First-principles data

Formula & Symmetry & Theory & Result \\
\hline
Y3IrO7 & Cmcm & r²SCAN & mean Bader charge (Y) 2.25 e; mean Bader charge (Ir) 2.09 e; mean Bader charge (O) -1.27 e \\
monoclinic C$_{19}$H$_{10}$ClNO$_{4}$ & Cc, No. 9 & r2SCAN+rVV10 & mean Bader charge (C) 0.26 e; mean Bader charge (H) 0.14 e; mean Bader charge (O) -1.18 e; mean Bader charge (N) -1.33 e; mean Bader charge (Cl) -0.21 e \\
orthorhombic Co$_{5}$Ni$_{6}$Pt & Cmmm, No. 65 & r²SCAN & mean Bader charge (Co) 0.20 e; mean Bader charge (Ni) -0.04 e; mean Bader charge (Pt) -0.76 e \\
orthorhombic Cu$_{2}$CdO$_{3}$ & Pmmn, No. 59 & r2SCAN+U & mean Bader charge (Cu) 1.12 e; mean Bader charge (Cd) 1.28 e; mean Bader charge (O) -1.17 e \\
orthorhombic FeNi$_{2}$ & Cmcm, No. 63 & r²SCAN & mean Bader charge (Fe) 0.23 e; mean Bader charge (Ni) -0.11 e \\
trigonal Ba$_{8}$Ta$_{7}$O$_{24}$ & P3m1, No. 156 & r²SCAN & mean Bader charge (Ba) 1.60 e; mean Bader charge (Ta) 2.76 e; mean Bader charge (O) -1.34 e \\
orthorhombic TlGa$_{4}$I$_{5}$ & Immm, No. 71 & r2SCAN+rVV10 & mean Bader charge (Tl) 0.56 e; mean Bader charge (Ga) 0.55 e; mean Bader charge (I) -0.56 e \\
tetragonal ScMg$_{3}$Cu$_{4}$ & P4/mmm, No. 123 & r²SCAN & mean Bader charge (Sc) 1.50 e; mean Bader charge (Mg) 1.55 e; mean Bader charge (Cu) -1.54 e \\
monoclinic GeIrSe & P2$_{1}$, No. 4 & r²SCAN & mean Bader charge (Ge) 0.62 e; mean Bader charge (Ir) -0.33 e; mean Bader charge (Se) -0.28 e \\
tetragonal SrRhN & P4$_{2}$/mmc, No. 131 & r²SCAN & mean Bader charge (Sr) 1.45 e; mean Bader charge (Rh) -0.15 e; mean Bader charge (N) -1.30 e \\
orthorhombic Nb$_{2}$VRu$_{5}$ & Pbam, No. 55 & r²SCAN & mean Bader charge (Nb) 1.32 e; mean Bader charge (V) 1.15 e; mean Bader charge (Ru) -0.76 e \\
orthorhombic LaScZn$_{3}$ & Cmcm, No. 63 & r²SCAN & mean Bader charge (La) 1.26 e; mean Bader charge (Sc) 1.43 e; mean Bader charge (Zn) -0.90 e \\